Formula & Symmetry & Case & Method & Remark & Mean electron mass [m_e] & expt. \\
\hline
BiOF & R-3m & - & PBEsol & - & 0.51 & - \\
CdBi$_{2}$S$_{4}$ & R$\bar{3}$m & ε = +1.5% along [1$\bar{1}$00], all other strain components zero & r2SCAN+D3(BJ) & - & 0.25 & - \\
GeO2 & Pbca & - & vdW-DF3-opt1 & - & 0.22 & - \\
C$_{46}$H$_{54}$Si$_{2}$ & P$\bar{1}$ & - & vdW-DF-C09 & doubtful: the cell isn't fully relaxed & 4.55 & - \\
KrF$_{3}$ & P2$_{1}$/c & - & r2SCAN+D3(BJ) & doubtful & 3.21 & - \\
lead(IV) fluoride & C2/c & - & rev-vdW-DF2 & - & 0.33 & - \\
Sn$_{2}$ZrPbO$_{6}$ & P4mm & 2.5 GPa & SCAN & - & 0.34 & - \\
POCl$_{3}$ & Pmn2$_{1}$ & - & HSE06+D3 & - & 1.20 & - \\
SrCu$_{3}$InS$_{4}$ & Ama2 & - & r2SCAN & - & 0.24 & - \\
cesium tetrafluoroantimonate & C2 & - & mBJ & - & 1.57 & - \\
MgTa2O6 & P42/mnm & -1.5% biaxial strain in the (001) plane & LDA & - & 1.30 & - \\
niobia & C2/m & applied [100]–[010] shear of +1.12% & HSE06 & - & 0.73 & unstrained Nb2O5 (phase not stated): electron mass 3 m_e (density-of-states) \\
Sr$_{3}$TiGeO$_{7}$ & I4mm & with the lattice vectors of Sr$_{3}$TiSnO$_{7}$ & HSEsol & - & 0.63 & - \\
RbKCu$_{4}$Cl$_{4}$I$_{2}$ & Pm & (100) plane strained biaxially by +4.5% & optB88-vdW & - & 0.36 & - \\
Mg2V2O7 & P-1 & - & PBEsol & - & 5.25 & - \\
CsGaCdCl6 & P312 & - & HSE06 & - & 0.63 & - \\